We ran r²SCAN on L12 ZrPt3 (Pm-3m) and found that its share of sunlight that a flat surface absorbs is 43 %, its plasmonic quality −ε1/ε2 at 633 nm is 0.00, its reflectance at 633 nm is 60 %, its transmittance of daylight through a film 10 nm thick is 13 %, its contrast of the reflectance between polarisations at 633 nm is 0 points and its ratio of the second-greatest to the greatest of the three principal plasma energies is 1.